Computed values

Task: estimate the r²SCAN + T-matrix and Boltzmann transport result for interstitial H in zinc-blende GaAs (space group F-43m) (charge +1, no free-carrier scattering, 1e20 defects/cm³) (remark: this method missed its lab check on dopants that give free carriers; the defect's scattering is probably a little low; rough, as an atom is too loosely held to be harmonic).
Answer: κL (300 K, massless defect, IFC perturbation only) 27.5 W/mK

Task: estimate the rev-vdW-DF2 result for O2 adsorbed on Ru(0001) with an O precoverage of 11.8 nm⁻² (slab cell with a surface area of 1.02 nm²).
Answer: shortest O-Ru distance (adsorbate O, surface Ru) 1.99 Å and O-O bond length of the adsorbed species 1.43 Å

Q: What does DFT (LDA) give for CaTiO3 crystallized in a perovskite lattice ((001) film clamped to the lattice of SrRuO3, space group Pmn21, pseudocubic axes a ≤ b) (remark: not checked against measurements; the cell is polar, so this may be a frozen ferroelectric's response)?
A: The ionic polarization calculated from formal charges is 19.6 μC/cm2.

Q: What does r²SCAN with semicore states give for an O atom (bonded to 1 In, 1 Ga and 1 Zn at 1.83 to 2.09 Å) (the higher in coupling of 2 such) in amorphous InGaZnO4 with a low mass density of 4.75 g cm⁻³ (pristine structure from quench run 7) (remark: such values missed their lab check; a learned potential made the glass)?
A: The ¹⁷O quadrupolar coupling constant C_Q is 5.16 MHz.

Task: estimate the r²SCAN+rVV10 result for isopropoxodimethylaluminium adsorbed on a full inhibitor layer of aniline (bound by aniline + OH* → C6H6N* + H2O; 4.5 per nm²), less one molecule per cell, on a-Al2O3 (7.2 OH/nm²) (in-plane cell area 1.11 nm²) (remark: not checked against measurements; one patch of a glass that a learned potential made; the slab has a lower form).
Answer: E_ads of the molecule (negative = bound) -1.04 eV

Q: What does DFT-r2SCAN give for Sn on Ga's site at the threading mixed (a+c) dislocation in GaN (space group P63mc) (Burgers vector 1/3⟨11-23⟩, line along [0001], glide plane (1-100), lowest core structure found, one defect per 10.4 Å of line)?
A: The dNN(Sn), bulk, q = +1 is 2.04 Å and the Löwdin atomic charge on Sn in the bulk (q = +1) is 1.46 e.

Q: What does B2GP-PLYP-D3(BJ)//ωB97X-D3(BJ) give for the gas-phase dissociative electron attachment e⁻ + SiMe(OEt)2 → Si(OEt)2 + CH3⁻ (remark: not checked against measurements)?
A: The thermodynamic threshold (T = 0 K) is 1.73 eV.

Q: What does rev-vdW-DF2//r²SCAN+rVV10 give for a full inhibitor layer of pentanenitrile (bound by BuCN → C5H8N* + ½ H2) on bare Cu(111) (1.48 nm² cell, 6.1 molecules per nm²) (remark: r2SCAN+rVV10 missed its lab check on layers' densities and losses; the full layer is unfavourable at 200 °C and 100 Pa; this layer may not form)?
A: The mean reaction energy per molecule is 0.23 eV and the re-adsorption reaction energy of the least strongly bound molecule is 0.09 eV.

Q: What does DFT-r2SCAN give for Ge-doped β-Ga2O3 (C2/m, 4.17% of Ga sites substituted, 1.6×10²¹ cm⁻³) (neutral dopant in a periodic supercell, site coordinated by 4 O, undoped r2SCAN lattice parameters, Cs site symmetry, without SOC) (remark: the same calculation in HSE06 missed its lab check; another form is close in energy, and other methods may prefer it)?
A: The calculated doping-induced band gap change between the host-like band edges is -0.119 eV.

Q: What does LAK give for L12 YPd3 (space group Pm-3m) (r2SCAN structure)?
A: The ballistic conductance per unit area across the (001) plane is 0.414 ×10¹⁵ S/m², the ballistic conductance per unit area across the (110) plane is 0.447 ×10¹⁵ S/m² and the ballistic conductance per unit area across the (111) plane is 0.476 ×10¹⁵ S/m².

Q: What does DFT-r2SCAN give for Sc on Hf's site in monoclinic HfO2 (space group P21/c) (charge -1, atom: O with 2 Hf at 2.02 to 2.10 Å and 1 Sc at 2.06 Å, 2.1 Å from the defect)?
A: The O Bader charge q (ground state) is -1.29 e and the change in O Bader charge relative to the perfect crystal is 0.00 e.

Task: estimate the transition-state theory on optB88-vdW//r²SCAN+rVV10 result for benzenethiol adsorbed on amorphous Si3N4 with 4.3×10¹⁴ cm⁻² NH2 and 4.3×10¹⁴ cm⁻² NH (in-plane cell area 1.16 nm²) (remark: not checked against measurements; one patch of a glass that a learned potential made; the slab has a lower form).
Answer: Arrhenius E_des for intact molecular desorption at 250 °C 0.80 eV, common logarithm of k_des in s⁻¹ for the molecularly adsorbed species leaving intact at 150 °C 7.7, common logarithm of k_des in s⁻¹ for the molecularly adsorbed species leaving intact at 250 °C 9.5, common logarithm of k_des in s⁻¹ for the molecularly adsorbed species leaving intact at 350 °C 10.7 and common logarithm of k_des in s⁻¹ for the molecularly adsorbed species leaving intact at 450 °C 11.6

Task: estimate the scalar-relativistic r²SCAN result for an isolated system of one neutral helium atom and one neutral germanium atom (lowest-energy electronic solution found, interaction potential in units of the bare nucleus–nucleus Coulomb energy) (remark: not checked against measurements).
Answer: φ(r = 0.07 Å) 0.593, φ(r = 0.1 Å) 0.497, φ(r = 0.125 Å) 0.434, φ(r = 0.15 Å) 0.380, φ(r = 0.2 Å) 0.291 and φ(r = 0.25 Å) 0.223

Task: estimate the DFT-PBEsol result for an individual Ce atom on the (111) surface of Ag (remark: the same calculation in r2SCAN+rVV10 missed its lab check on barriers).
Answer: hopping diffusion barrier E_hop along the lowest-barrier direction 0.025 eV

Q: What does DFT-HSE06 give for F on O's site next to interstitial H in α-quartz SiO2 (space group P3221) (in its lowest form at each charge) (remark: the pair may not be bound; not checked against measurements)?
A: The transition level ε(2+/0) measured from the VBM is 2.88 eV, the linear pressure coefficient of ε(+2/0) − E_VBM is 115 meV/GPa and the rate of change with pressure of EC − ET for the (+2/0) level is -10 meV/GPa.

Task: estimate the r²SCAN+rVV10 result for Ce-substituted α-PbO2-type TiO2 (4 Ce_Ti per 8 f.u.) (single SQS, zero stress, space group P1) (remark: not checked against measurements; the α-PbO2-type cell is probably only metastable; the α-PbO2-type cell is partly reconstructed; the α-PbO2-type cell's phonons weren't tested).
Answer: shortest lattice parameter 5.058 Å, intermediate unit-cell length 5.247 Å, length of the longest cell axis 5.556 Å, V/f.u. 36.74 Å^3 and maximum ionic displacement relative to the ideal sites 0.64 Å

Q: What does DFT-r2SCAN give for a Pt_Si center in CoSi (cobalt monosilicide) (space group P213) (remark: not checked against measurements; it's magnetic in only some functionals)?
A: The ΔEf relative to the most stable Pt site (Co-rich limit set by E_f = 0 for a native defect) is 0.00 eV, the ΔEf relative to the most stable Pt site (Si-rich limit set by E_f = 0 for a native defect) is 3.25 eV and the ΔEf relative to the most stable Pt site (midpoint chemical potentials) is 1.57 eV.

Task: estimate the ωB97M-V//r²SCAN+rVV10 result for the reaction BuSH → SBu* + H* (by S-H scission, opening one of the surface's Si-Si bonds; BuSH = butanethiol) on Si(100)-(2×1), with one OH and one H on each dimer, and every OH on the same side of the row (1.18 nm² cell) (remark: not checked against measurements).
Answer: annealed-surface reaction energy, separated reactants to adsorbed products -0.47 eV

Task: estimate the DFT-r2SCAN result for Ni at the bcc Mo Σ5 (210)[001] symmetric tilt GB (solute concentration at the boundary of 1 atom/0.89 nm²) (remark: only its sign was checked against measurements).
Answer: effect of solute on work of separation, per solute atom, Rice-Wang (positive = cohesion-enhancing, negative = embrittling), ground-state solute site on either fracture surface -0.27 eV and W_sep(segregated) − W_sep(clean), solute at the lowest-energy site on either fracture surface -0.05 J/m^2

Task: estimate the one-shot HSE06 on r²SCAN+rVV10 orbitals and geometries result for a free-standing (-111) film of 6 cation layers cut from monoclinic (P21/c) HfO2 (bare, doped with 1 Al for Hf and 1 F for O per 44 Å² cell, dopants in the second cation layer) (remark: the same calculation in r2SCAN+rVV10 missed its lab check).
Answer: ΔE_seg vs. mid-slab site (< 0 if segregation is favored) -0.309 eV per Al

Task: estimate the ωB97M-V without VV10//ωB97X-D3(BJ) result for gaseous HfCl3(NMe2) (name: trichloro(dimethylamido)hafnium).
Answer: μ_tot 3.29 D

Task: estimate the B2GP-PLYP-D3(BJ)//ωB97X-D3(BJ) result for gas-phase dissociative ionisation to a cation made up of loosely bound fragments (SnH2(PH3) + e⁻ → SnH2⁺ + PH3 + 2e⁻) (remark: not checked against measurements).
Answer: thermodynamic threshold (T = 0 K) 8.30 eV

Q: What does LAK + Boltzmann transport with a constant relaxation time give for CdPt5P (space group P4/mmm) (cell and coordinates from the r²SCAN meta-GGA) (remark: the same calculation in r2SCAN missed its lab check on Hall coefficients for a constant mean free path; a component's sign depends on the scattering that is assumed)?
A: The weak-field ordinary Hall coefficient at 295 K with the magnetic field along the a axis is 2.59 ×10⁻¹⁰ m³/C, the weak-field ordinary Hall constant at 295 K for a c-axis field (positive if hole-like) is 0.109 ×10⁻¹⁰ m³/C and the 295 K ordinary Hall coeff. (low field, avg. over directions, − for electrons, + for holes) is 1.76 ×10⁻¹⁰ m³/C.

Q: What does transition-state theory on r²SCAN+rVV10 give for the reaction BuSH → SBu* + H* (by S-H scission; BuSH = butanethiol) on pristine Ta(110) (1.23 nm² slab cell, gas phase at 10 Pa) (remark: this method missed its lab check on sticking probabilities; an upper limit; no saddle was found)?
A: The log₁₀ of the net reaction rate per surface site (s⁻¹) at 150 °C, side reactions ignored is 4.4, the log₁₀ of the net reaction rate per surface site (s⁻¹) at 250 °C, side reactions ignored is 4.4, the log₁₀ of the net reaction rate per surface site (s⁻¹) at 350 °C, side reactions ignored is 4.3 and the log₁₀ of the net reaction rate per surface site (s⁻¹) at 450 °C, side reactions ignored is 4.3.